Calculated properties

* (101)-oriented alpha-cristobalite SiO₂ with 4.9 Q3 Si-OH surface sites per nm², band of the O-H stretch of weakly hydrogen-bonded OH bonded to Si (the 2nd highest in wavenumber of 3 such; one mode per cell) at the reacting site after the step Hf-O-H* + HfCl4 → Hf-O-HfCl3* + HCl (earlier: HfCl4 binds at O-H and loses Cl as HCl, then H2O replaces the grafted group's Cl with OH, releasing HCl (three times)), 1.6 nm² cell: r2SCAN+rVV10 (remark: not checked against measurements; the product may have lower forms) IR intensity per cell from the dynamic dipole normal to the surface 160 km/mol
* β-Si₃N₄(0001) with 6.0 NH₂/nm² and 6.0 NH/nm², band of the antisymmetric N-H stretch of NH2 bonded to Si (one mode per cell) at the reacting site after the step N-H* + HfBr4 → N-HfBr3* + HBr, 1.5 nm² cell: GGA-PBEsol (remark: not checked against measurements; the product may have lower forms) IR intensity per cell from the dynamic dipole normal to the surface 3.8 km/mol